{"formula": "PbTi2O5", "sg": "#59", "xc": "the study of doping limits (r²SCAN, against HSE06's band edges)", "depth of the n-type pinning level below the bottom of the conduction band [eV]": 0.51}
{"formula": "Ga4Sb3As", "sg": "I-42m", "xc": "the study of doping limits (r²SCAN+rVV10, against HSE06's band edges)", "depth of the n-type pinning level below the bottom of the conduction band [eV]": -0.24, "VBM-referenced Fermi energy at the hole-doping limit [eV]": -0.85}
{"formula": "KNH2", "sg": "#11", "xc": "the study of doping limits (r²SCAN+rVV10, against HSE06's band edges)", "depth of the n-type pinning level below the bottom of the conduction band [eV]": -0.01, "VBM-referenced Fermi energy at the hole-doping limit [eV]": 1.67}
{"formula": "double perovskite Ba2ScTaO6", "sg": "#225", "xc": "the study of doping limits (r²SCAN, against HSE06's band edges)", "depth of the n-type pinning level below the bottom of the conduction band [eV]": -0.01, "VBM-referenced Fermi energy at the hole-doping limit [eV]": 0.84}
{"formula": "cubic antiperovskite Sr3BiN", "xc": "the study of doping limits (r²SCAN, against HSE06's band edges)", "depth of the n-type pinning level below the bottom of the conduction band [eV]": -0.866, "VBM-referenced Fermi energy at the hole-doping limit [eV]": 0.17}
{"formula": "chalcopyrite CuAlSe2", "sg": "I-42d", "xc": "the study of doping limits (r²SCAN+rVV10, against HSE06's band edges)", "depth of the n-type pinning level below the bottom of the conduction band [eV]": 1.23, "VBM-referenced Fermi energy at the hole-doping limit [eV]": -0.33, "doping limit (lesser of n-type and p-type) [eV]": -0.33}
{"formula": "ordered Sr0.5Ca0.5AlSiN3", "sg": "#1", "xc": "the study of doping limits (r²SCAN, against HSE06's band edges)", "depth of the n-type pinning level below the bottom of the conduction band [eV]": 1.50, "VBM-referenced Fermi energy at the hole-doping limit [eV]": 1.22, "larger of the n-type and p-type doping limits [eV]": 1.50}
{"formula": "NaCl-type CaTe", "xc": "the study of doping limits (r²SCAN, against HSE06's band edges)", "depth of the n-type pinning level below the bottom of the conduction band [eV]": -1.084, "VBM-referenced Fermi energy at the hole-doping limit [eV]": -0.53}
{"formula": "Ga2SiS", "sg": "#122", "xc": "the study of doping limits (r²SCAN, against HSE06's band edges)", "depth of the n-type pinning level below the bottom of the conduction band [eV]": 0.57, "VBM-referenced Fermi energy at the hole-doping limit [eV]": 0.47}
{"formula": "Ag2SeO4", "sg": "#70", "xc": "the study of doping limits (r²SCAN, against HSE06's band edges)", "depth of the n-type pinning level below the bottom of the conduction band [eV]": 0.20}
{"formula": "scheelite-type CaMoO4", "xc": "the study of doping limits (r²SCAN, against HSE06's band edges)", "depth of the n-type pinning level below the bottom of the conduction band [eV]": -0.37, "VBM-referenced Fermi energy at the hole-doping limit [eV]": 1.24}
{"formula": "Cu2ZnSiS4", "sg": "#7", "xc": "the study of doping limits (r²SCAN+rVV10, against HSE06's band edges)", "depth of the n-type pinning level below the bottom of the conduction band [eV]": 1.706, "VBM-referenced Fermi energy at the hole-doping limit [eV]": 0.29}
{"formula": "ZnGeSbAs", "sg": "#9", "xc": "the study of doping limits (r²SCAN+rVV10, against HSE06's band edges)", "depth of the n-type pinning level below the bottom of the conduction band [eV]": 0.27, "VBM-referenced Fermi energy at the hole-doping limit [eV]": -0.45, "doping limit (lesser of n-type and p-type) [eV]": -0.45}
{"formula": "NaCuTe", "sg": "#194", "xc": "the study of doping limits (r²SCAN, against HSE06's band edges)", "depth of the n-type pinning level below the bottom of the conduction band [eV]": 1.41, "VBM-referenced Fermi energy at the hole-doping limit [eV]": -0.99}
{"formula": "La4Nd4O7S4", "sg": "#8", "xc": "the study of doping limits (r²SCAN, against HSE06's band edges)", "depth of the n-type pinning level below the bottom of the conduction band [eV]": 0.171, "VBM-referenced Fermi energy at the hole-doping limit [eV]": 0.03}
{"formula": "BiCdS2Br", "sg": "#12", "xc": "the study of doping limits (r²SCAN+rVV10, against HSE06's band edges)", "depth of the n-type pinning level below the bottom of the conduction band [eV]": 0.58, "VBM-referenced Fermi energy at the hole-doping limit [eV]": 0.88}
{"formula": "ZnBeTe2", "sg": "#115", "xc": "the study of doping limits (r²SCAN+rVV10, against HSE06's band edges)", "depth of the n-type pinning level below the bottom of the conduction band [eV]": 0.81, "VBM-referenced Fermi energy at the hole-doping limit [eV]": -0.80, "doping limit (lesser of n-type and p-type) [eV]": -0.80}
{"formula": "NaGeSiN3", "sg": "Cm", "xc": "the study of doping limits (r²SCAN, against HSE06's band edges)", "depth of the n-type pinning level below the bottom of the conduction band [eV]": 0.81, "VBM-referenced Fermi energy at the hole-doping limit [eV]": 0.58}
{"formula": "Cu2BeSnSe4", "sg": "#82", "xc": "the study of doping limits (r²SCAN, against HSE06's band edges)", "depth of the n-type pinning level below the bottom of the conduction band [eV]": 0.428, "VBM-referenced Fermi energy at the hole-doping limit [eV]": 0.05}
{"formula": "Er3InS6", "sg": "Pnnm", "xc": "the study of doping limits (r²SCAN, against HSE06's band edges)", "depth of the n-type pinning level below the bottom of the conduction band [eV]": -0.032, "VBM-referenced Fermi energy at the hole-doping limit [eV]": 0.03}
{"formula": "ZnIn2GeN4", "sg": "#121", "xc": "the study of doping limits (r²SCAN+rVV10, against HSE06's band edges)", "depth of the n-type pinning level below the bottom of the conduction band [eV]": -1.301, "VBM-referenced Fermi energy at the hole-doping limit [eV]": 1.37}
{"formula": "HoP5", "sg": "#11", "xc": "the study of doping limits (r²SCAN, against HSE06's band edges)", "depth of the n-type pinning level below the bottom of the conduction band [eV]": -1.136}
{"formula": "Al4Se3", "sg": "Pnnm", "xc": "the study of doping limits (r²SCAN+rVV10, against HSE06's band edges)", "depth of the n-type pinning level below the bottom of the conduction band [eV]": 1.45}
{"formula": "CsYSe2", "sg": "#166", "xc": "the study of doping limits (r²SCAN+rVV10, against HSE06's band edges)", "depth of the n-type pinning level below the bottom of the conduction band [eV]": -1.072, "VBM-referenced Fermi energy at the hole-doping limit [eV]": -0.50}